Simulation summary

reduced-density amorphous InGaZnO₄ (ρ = 5.53 g cm⁻³), In atom (bonded to 5 O; 3.36 Å from the defect) at interstitial H (charge -1; as a hydroxyl; nearest metals Zn at 2.4 Å, Zn at 2.6 Å, In at 2.8 Å, Zn at 3.2 Å and In at 3.3 Å) by HSE06 on r2SCAN geometries (remark: such values missed their lab check, which had only other elements; a learned potential made the glass; metals trap two of the electrons, and in HSE06 such forms are almost never as stable as charge +1) => quadrupole coupling C_Q of ¹¹⁵In 378 MHz
hydroxylated α-cristobalite SiO₂(101) (single silanols, 4.9 OH/nm²), O atom (in a molecule with no bond to the surface; bonded to H and C; accepting an H bond from O, donating an H bond to O) of intact adsorbed hexafluoroacetylacetone (enol), coverage = 0.61/nm2 by HSE06 ΔSCF on r2SCAN+rVV10 geometries (remark: its lab check passed, but had no case like this) => core-level O 1s binding energy (from the vacuum level of the adsorbate-free surface, calibrated to one measured line) 540.51 eV, core-level O 1s binding-energy shift (relative to the substrate's own line) 2.56 eV